DFT results

amorphous HfO2 slab with a surface OH density of 6.7 nm⁻² after a single ligand exchange between (NtBu)2(NMe2)2Mo and O-H* giving O-Mo(NtBu)2(NMe2)* and Me2NH, reaction Mo(NtBu)2(NMe2)* + H2 → MoH(NtBu)(NHtBu)(NMe2)*, cell footprint 2.39 nm², gas pressure set to 10 Pa; transition-state theory on HSE06-D3(BJ)//r2SCAN+rVV10 (remark: not checked against measurements; one patch of a glass that a learned potential made; other bonds change too; the product can fall back, so it assumes a further step that takes 1 s; the reference surface relaxed to a lower form; with estimated vibrations); log10 of the net rate per site in s⁻¹, ignoring competing reactions (150 °C): -14.3; log10 of the net rate per site in s⁻¹, ignoring competing reactions (250 °C): -12.3; log10 of the net rate per site in s⁻¹, ignoring competing reactions (350 °C): -12.2; log10 of the net rate per site in s⁻¹, ignoring competing reactions (450 °C): -12.1